Calculated properties

Q: What does PBEsol ΔSCF on r2SCAN+rVV10 geometries give for a C atom (in C2H6Al; bonded to 3 H and Al; one of 2 alike) of the adsorbed product of the step O-SiMe3* + AlMe3 → O-AlMe2* + SiMe4 (earlier: SiMe3(NMe2) binds at O-H and loses NMe2 as HNMe2) on hydroxylated α-Al2O3(0001) surface with 15.3 bridging OH groups per nm² (θ = 0.73 nm⁻²) (remark: not checked against measurements; the product may have lower forms)?
A: The C 1s core-level shift with respect to C bound to 3 H and Al in gaseous TMA is -1.84 eV.

Task: estimate the RPBE//rev-vdW-DF2 result for the reaction Ti(NH2)Cl* → Ti(HCl)(NH)* on N/Ti-terminated TiN(100) (remark: this method puts whole depositions too far uphill).
Answer: reaction energy E_rxn, non-interacting separate adsorbates 2.90 eV

Q: What does HSE06 (partly with r2SCAN force constants) + T-matrix and Boltzmann transport give for Al at an interstitial site in B1 magnesium oxide (q = +3, no scattering by free electrons or holes) (remark: the same calculation in r2SCAN missed its lab check on dopants that give free carriers; the defect's scattering is probably a little low)?
A: The κ_lat(300 K) at a defect concentration of 1×10¹⁷ cm⁻³ is 54.8 W/m-K, the 300 K lattice thermal conductivity at a defect density of 1E18 cm-3 is 54.3 W/m-K, the 300 K lattice thermal conductivity at a defect density of 1E19 cm-3 is 50.0 W/m-K, the κL at 300 K with 1 × 10²⁰ defects/cm³ is 31.7 W/m-K and the lattice thermal conductivity at 300 K for a defect concentration of 1 × 10²¹ cm⁻³ is 13.2 W/m-K.

Task: estimate the rev-vdW-DF2 result for AlMeCl2 adsorbed on bare Ru(0001) (coverage 0.99 per nm², reacted: split into AlCH3Cl (on Ru) and Cl (on Ru), 1 Al-Cl bond opened) (remark: the same calculation in r2SCAN+rVV10 missed its lab check; counts from the monomer, though the vapour can be largely dimers; other products may be lower).
Answer: reactive adsorption energy relative to the gas-phase molecule (negative = exothermic) -2.56 eV

Q: What does HSE06-D3//r2SCAN+rVV10 give for dimethylaluminum chloride, Me2AlCl, on Si(111) with a single F atop each top-layer Si (molecular adsorption, coverage 0.87 nm⁻²) (remark: not checked against measurements; an idealized termination; at best metastable, as a reacted form is lower in r2SCAN+rVV10)?
A: The binding energy relative to ½ (Me2AlCl)2 in the gas phase (negative = more stable than the free molecule) is 0.21 eV.

Task: estimate the HSE06 on r2SCAN+rVV10 geometries result for aluminum-doped ZrO2 in the polar Pca2_1 phase, Al on 6.25% of cation sites with compensating V_O on 1.56% of O sites (zero stress, one Zr30Al2O63 SQS supercell, best unconstrained minimum-energy path found for switching 32 f.u.).
Answer: calculated band gap Eg (at the transition state) 5.08 eV

Q: What does DFT-r2SCAN give for the perfect basal screw dislocation in InN in P63mc (Burgers vector 1/3⟨11-20⟩, line along ⟨11-20⟩, core structure: glide set, reconstructed with a double period, dipole array with cores 17 Å apart) (remark: not checked against measurements)?
A: The min. core bond angle is 84 °, the maximum bond angle at the dislocation core is 137 °, the (ΔV/V_bulk)_min of the atomic Voronoi cells at the core is -16.2 % and the max[(V_Voronoi − V_bulk)/V_bulk] over core atoms is 21.1 %.

Task: estimate the r2SCAN+rVV10 result for the reaction [C4H9O3P]H* + HfCl4 → [C4H9O3P]HfCl3* + HCl at a full inhibitor layer of butylphosphonic acid (bound by BuPO3H2 + OH* → PC4H10O3* + H2O; 4.7 per nm²), less one molecule per cell, on a-Ta2O5 slab with 4.7 surface OH per nm² (in-plane cell area 1.27 nm²) (remark: not checked against measurements; from a constrained structure, not a true saddle; one patch of a glass that a learned potential made; the products lie above the transition state; the reference layer relaxed to a lower form; the slab has a lower form).
Answer: ΔETS (vs. separated reactants) -1.09 eV